Simulation summary

Calculations on a N-for-O substitution (next to 3 Cd and 1 Sn) in cadmium metastannate (CdSnO3) (C2/m) (16.7% N) with LDA yield a total spin moment per cell of 1 Bohr magnetons and a highest spin magnetic moment among all atomic sites of 0.770 Bohr magnetons.
With LDA, we obtain for a Ge-for-P substitution in aluminum thiophosphate (AlPS4) (I-4) (20% Ge) (remark: doubtful: the moment doesn't fit the electron count, so bands are partly filled on this k-mesh) a total spin moment per cell of 0.648 Bohr magnetons and a highest spin magnetic moment among all atomic sites of 0.090 Bohr magnetons.
Calculations on a neutral Ti antisite on the Ba site in Ba2ZrTiO6 (Fm-3m) (30-atom cell) with GGA-PBEsol (remark: doubtful: the moment doesn't fit the electron count, so bands are partly filled on this k-mesh) yield a total spin moment per cell of 1.585 Bohr magnetons and a highest spin magnetic moment among all atomic sites of 0.674 Bohr magnetons.
With r²SCAN, we obtain for a Pb-for-In substitution (next to 1 S and 3 Se) in a sheet of In2SSe2 (12.5% Pb) (remark: doubtful: the moment doesn't fit the electron count, so bands are partly filled on this k-mesh) a total spin moment per cell of 0.555 Bohr magnetons and a highest spin magnetic moment among all atomic sites of 0.081 Bohr magnetons.
Calculations on a N-for-O substitution (site 1 of 3) in Mg4ZnO5 (Immm) (1 in 25) with GGA-PBEsol yield a total spin moment per cell of 1 Bohr magnetons and a highest spin magnetic moment among all atomic sites of 0.380 Bohr magnetons.
With vdW-DF-cx, we obtain for a Sb-for-S substitution (site 4 of 4) in WMoS4 (R3m) (1 in 16) (remark: doubtful: the moment doesn't fit the electron count, so bands are partly filled on this k-mesh) a total spin moment per cell of 0.639 Bohr magnetons and a highest spin magnetic moment among all atomic sites of 0.145 Bohr magnetons.
With PBE+D3(BJ), we obtain for a Nb-for-Hf substitution in CdI2-type hafnium diselenide (1 in 9) (remark: doubtful) a total spin moment per cell of 0.379 Bohr magnetons and a highest spin magnetic moment among all atomic sites of 0.165 Bohr magnetons.
With GGA-PBE, we obtain for the neutral In vacancy (site 2 of 4) in In4AlAs5 (Cm) (30-atom cell) (remark: doubtful: the moment doesn't fit the electron count, so bands are partly filled on this k-mesh) a total spin moment per cell of 0.555 Bohr magnetons and a highest spin magnetic moment among all atomic sites of 0.076 Bohr magnetons.
With LDA, we obtain for the neutral Cd vacancy (site 2 of 2) in a sheet of Cd2AsPSe6 (30-atom cell) (remark: doubtful) a total spin moment per cell of 0.001 Bohr magnetons.
Calculations on a N-for-O substitution (next to 1 Nb and 2 Ta) in TaNbO5 (Pmc21) (1 in 20) with LDA yield a total spin moment per cell of 1 Bohr magnetons and a highest spin magnetic moment among all atomic sites of 0.617 Bohr magnetons.
With r2SCANh, we obtain for a neutral Mo antisite on the S site in molybdenum sulfide selenide (MoSeS) (P-3m1) (under +3.6% of biaxial strain in the (0001) plane (on the ordered crystal's own axes), 24-atom cell) a total spin moment per cell of 2 Bohr magnetons and a highest spin magnetic moment among all atomic sites of 1.876 Bohr magnetons.
Calculations on the neutral Zn vacancy in MgZnO2 (P3m1) (36-atom cell) with optB88-vdW yield a total spin moment per cell of 2 Bohr magnetons and a highest spin magnetic moment among all atomic sites of 0.231 Bohr magnetons.
Calculations on the neutral La vacancy in lanthanum aluminate (LaAlO3) (I4/mcm) (40-atom cell) with GGA-PBE (remark: doubtful: the moment doesn't fit the electron count, so bands are partly filled on this k-mesh) yield a total spin moment per cell of 1.277 Bohr magnetons and a highest spin magnetic moment among all atomic sites of 0.063 Bohr magnetons.
Calculations on a Zn-for-Ga substitution (site 2 of 3) in Ga3AlO6 (Cm) (16.7% Zn) with r²SCAN yield a total spin moment per cell of 1 Bohr magnetons and a highest spin magnetic moment among all atomic sites of 0.156 Bohr magnetons.
Calculations on the neutral Ga vacancy in GaAl3O6 (R3) (40-atom cell) with LDA yield a total spin moment per cell of 3 Bohr magnetons and a highest spin magnetic moment among all atomic sites of 0.377 Bohr magnetons.
Calculations on a N-for-O substitution (6-fold site) in A-type scandium oxide (5.56% N) with WC yield a total spin moment per cell of 1 Bohr magnetons and a highest spin magnetic moment among all atomic sites of 0.593 Bohr magnetons.
Calculations on a neutral Al antisite on the Sb site in Al4PAs2Sb (R3m) (32-atom cell) with HSE06 (remark: doubtful) yield a total spin moment per cell of 0.500 Bohr magnetons and a highest spin magnetic moment among all atomic sites of 0.048 Bohr magnetons.
Calculations on a neutral Ga vacancy (site 2 of 2) in GaAlP2 (Cm) (32-atom cell) with GGA-PBE (remark: doubtful: the moment doesn't fit the electron count, so bands are partly filled on this k-mesh) yield a total spin moment per cell of 1.15 Bohr magnetons and a highest spin magnetic moment among all atomic sites of 0.200 Bohr magnetons.
Calculations on the neutral Si vacancy in Ge3Si3N8 (R3) (28-atom cell) with GGA-PBE yield a total spin moment per cell of 4.001 Bohr magnetons and a highest spin magnetic moment among all atomic sites of 0.492 Bohr magnetons.
With GGA-PBE, we obtain for a Mg-for-Ti substitution (site 3 of 3) in Ti3NiO6 (R3) (1 in 12) a total spin moment per cell of 2 Bohr magnetons and a highest spin magnetic moment among all atomic sites of 1.105 Bohr magnetons.
With r²SCAN, we obtain for a neutral Ta antisite on the Mg site in MgTaNbO6 (P-421m) (36-atom cell) (remark: doubtful: the cell isn't fully relaxed) a total spin moment per cell of 3 Bohr magnetons and a highest spin magnetic moment among all atomic sites of 0.538 Bohr magnetons.
Calculations on the neutral N vacancy (site 3 of 3) in Y2Sc3N5 (C2/m) (30-atom cell) with GGA-PBEsol (remark: doubtful) yield a total spin moment per cell of 0.457 Bohr magnetons and a highest spin magnetic moment among all atomic sites of 0.012 Bohr magnetons.
With GGA-PBEsol, we obtain for a neutral Zr vacancy in ZrO2 (Pca21) (24-atom cell) (remark: doubtful) a total spin moment per cell of 4 Bohr magnetons and a highest spin magnetic moment among all atomic sites of 0.811 Bohr magnetons.
Calculations on the neutral Ge vacancy (site 2 of 3) in Sn3Ge3N8 (Pm) (28-atom cell) with SCAN yield a total spin moment per cell of 4 Bohr magnetons and a highest spin magnetic moment among all atomic sites of 0.785 Bohr magnetons.
With GGA-PBEsol, we obtain for a Ge-for-N substitution in nitratine (sodium nitrate) (R-3c) (25% Ge) a total spin moment per cell of 1 Bohr magnetons and a highest spin magnetic moment among all atomic sites of 0.274 Bohr magnetons.
With vdW-DF-cx, we obtain for the neutral Hf vacancy (site 1 of 2) in AlHf2VO8 (I-4) (24-atom cell) a total spin moment per cell of 4 Bohr magnetons and a highest spin magnetic moment among all atomic sites of 0.668 Bohr magnetons.
Calculations on a Cd-for-In substitution in InGaO3 (R3c) (1 in 8) with GGA-PBE yield a total spin moment per cell of 1 Bohr magnetons and a highest spin magnetic moment among all atomic sites of 0.126 Bohr magnetons.
With GGA-PBE, we obtain for a neutral P vacancy (site 1 of 3) in In3P2As (C222) (24-atom cell) (remark: doubtful: the moment doesn't fit the electron count, so bands are partly filled on this k-mesh) a total spin moment per cell of 0.540 Bohr magnetons and a highest spin magnetic moment among all atomic sites of 0.040 Bohr magnetons.
Calculations on a C-for-N substitution in Al3NO3 (R-3m) (1 in 4) with PBE+D3(BJ) (remark: doubtful) yield a total spin moment per cell of 1 Bohr magnetons.
With GGA-PBE, we obtain for the neutral Na vacancy in NaCuO (I4/mmm) (36-atom cell) (remark: doubtful) a total spin moment per cell of 0.984 Bohr magnetons.
Calculations on a Cu-for-Mg substitution in spinel MgRh2O4 (1 in 8) with r²SCAN (remark: doubtful) yield a total spin moment per cell of 1 Bohr magnetons.
With r²SCAN, we obtain for S substituting for N in AlN (F-43m) (1 in 27) (remark: doubtful) a total spin moment per cell of 0.333 Bohr magnetons and a highest spin magnetic moment among all atomic sites of 0.002 Bohr magnetons.